Crystal  Case  Method  Remark  Result
clean TiN(100) surface  one impact of a neutral 50 eV Ar atom, incident at 55° from the normal, on a line that passes 1.89 Å from N at the top and 1.72 Å from Ti 0.2 Å below the top, slab at 0 K  r2SCAN molecular dynamics  not checked against measurements; one trajectory, not a mean  final number of broken substrate bonds 0.00
initially bare Cu(111), after adding 9.1 Cl per nm²  one impact of a neutral 15 eV Ar atom, incident along the normal, on a line that passes 0.84 Å from Cl 1.6 Å above the top and 0.17 Å from Cu 0.4 Å below the top, slab at 0 K  r2SCAN molecular dynamics  not checked against measurements; the adsorbed layer starts crowded, so much of this may come from its strain's release; a longer run might end differently; one trajectory, not a mean  number of unrestored bonds in the slab between the remaining atoms, after relaxing 19; number of bonds formed anew between the slab's remaining atoms, relaxed structure 21
AlN(0001) with every top Al capped, three quarters by NH2 and one quarter by NH3  one impact of a neutral 25 eV Ar atom, incident along the normal, on a line that passes 0.88 Å from H 0.5 Å above the top and 0.77 Å from H 0.3 Å above the top, slab at 0 K  r2SCAN molecular dynamics  not checked against measurements; one trajectory, not a mean  final number of broken substrate bonds 0.00
clean monoclinic HfO2(-111) surface  one impact of a neutral 25 eV Ar atom, 55° from the surface normal, b = 1.80 Å from Hf (1.2 Å below top) and b = 1.58 Å from O (0.4 Å below top), T_slab = 0 K  r2SCAN molecular dynamics  not checked against measurements; one trajectory, not a mean  number of unrestored bonds in the slab between the remaining atoms, after relaxing 2; number of bonds formed anew between the slab's remaining atoms, relaxed structure 3